Calculated properties

crystal  space group  system  theory  result  measured
Na7Li  P4/nmm  -  r2SCAN meta-GGA  ρ 0.98 g cm⁻³; energy above the lowest-energy combination of other phases 6 meV atom⁻¹; E_coh per atom 1.13 eV atom⁻¹; DOS at the Fermi level 0.44 per eV per atom  -
LaTa3W3MoSe14  P-6  (0001) surface  HSE06, as a correction to r2SCAN+rVV10  HSE06 ionization potential of the most stable surface 3.39 eV; depth of the HSE06 conduction band minimum below the vacuum level 1.98 eV  -
Ni10Ir5OsTe32  C2/m  -  r2SCAN meta-GGA  bulk modulus B0 43 GPa  -
double perovskite La2MgGeO6  -  -  r2SCAN meta-GGA  volume 12 Å³/atom  -
Fe3Si  I4/mmm  -  r2SCAN meta-GGA  formation energy -0.2 eV atom⁻¹  Fe3Si (Fm-3m): formation enthalpy = -93.8 kJ/mol (298 K)
CsTiO2  I-42d  -  r2SCAN+U  maximum atomic magnetic moment μ_max 0.59 Bohr magnetons; spontaneous magnetization 0.00 T; energy of the lowest non-ferromagnetic order relative to the ferromagnetic state -5 meV per magnetic atom  -
TaMoC2  P6_3/mmc  -  DFT (PBEsol)  ρ 11.90 g cm⁻³; energy above the lowest-energy combination of other phases 109 meV atom⁻¹; DOS at the Fermi level 0.47 per eV per atom  -
Mg4Cd10SnTe16  Cm  -  HSE06 hybrid DFT  theoretical E_gap 1.2 eV  -
VFeRuAl  P4/nmm  -  r2SCAN meta-GGA  G 149 GPa; modulus of elasticity 371 GPa  -
HgCd3  P6_3/mmc  -  r2SCAN+rVV10  G 15 GPa; modulus of elasticity 41 GPa  -
Y4O  P-3m1  -  r2SCAN meta-GGA  surface energy for the energetically favored orientation and termination 0.57 J/m²; work function Φ for the most stable facet and termination 2.57 eV  -
stibnite-type BiSbSe3  -  -  vdW-DF-cx  magnetic moment 0.0 Bohr magnetons per atom  -